At the RPBE level, the (110) surface of CaIrSn2 [Cmcm] shows a RPBE-calculated carbon adsorption energy ΔE_C* of 2.24 eV, a DFT-RPBE CH$_3$ adsorption energy of 0.84 eV and a C adsorption energy minus CH$_3$ adsorption energy (RPBE) of 1.40 eV.